{"compound": "silver cadmium tin telluride Ag2CdSnTe4", "space_group": "I-42m", "method": "r2SCAN+rVV10", "mass per unit volume [g/cc]": 5.97, "E_compound − E_competing phases [meV atom⁻¹]": 26, "cohesive energy Ec [eV atom⁻¹]": 2.87}
{"compound": "platinum iridium oxide PtIrO4", "space_group": "Cmmm", "method": "DFT-r2SCAN", "enthalpy of formation [eV atom⁻¹]": -0.76}